compound, space group, system, method, specific surface energy [J m⁻²]
TiWO3, C2/m, "(100) surface, 10.4 Å film", r2SCAN+D3(BJ), 1.66